Calculated properties

Compound	Space group	Method	Formation enthalpy [eV/atom]
Ba2InSbO6	P4/mmm	MACE-MPA-0 (machine-learned potential)	-2.22
CoFe2Pd	I4/mmm, tetragonal	vdW-DF2	0.05